the reaction cyclo[CCHCHCHCH]* → CHCHCHCHC* on Si-terminated HfSi(210) (axes b < c < a) was studied in RPBE//rev-vdW-DF2 (remark: a much lower path may exist), where its activation energy (Ea) relative to the adsorbed reactant state equals 1.93 eV.